Computed values

compound; system; functional; remark; shortest bond length Pt-Pt [Å]; longest bond length Pt-Pt [Å]; bond length Pt-Si (to the adsorbate) [Å]
clean Pt(111); "surface Pt atom (bonded to 9 Pt, and to Si of the adsorbate; 0.2 Å above the adsorbate-free surface's top heavy atom; one of 4 alike) beside reacted Si2Cl6 (split into Cl3Si (on Pt), Cl2Si (on Pt) and Cl (on Pt)), surface coverage 0.94 nm⁻²"; r²SCAN+rVV10; other products may be lower; 2.72; 2.93; 2.29